Calculated properties

1. VZr2B4 (space group Immm): r²SCAN longest B–X distance (X = first-shell neighbor) 1.772 Å
2. Mg2SiGeSe6 (space group R3): PBEsol VRH shear modulus G 26.71 GPa, VRH-averaged elastic modulus E 70.33 GPa, maximum zone-centre vibrational frequency of the computational cell 339.1 1/cm, alloy formation enthalpy from the R-3 parent compounds MgGeSe3 and MgSiSe3 0.646 meV atom⁻¹, νH 0.317, longitudinal sound speed in the polycrystalline material 4.558 km/s
3. dicalcium silicate (space group Pbam): DD-RSH-CAM theoretical band gap Eg 7.0 eV
4. zinc titanium nitride (space group I-42d), +4.5% biaxial strain parallel to (001): SG4 strain energy Es 20.85 meV atom⁻¹, average of the two in-plane principal stresses (tension taken as positive) 6.145 GPa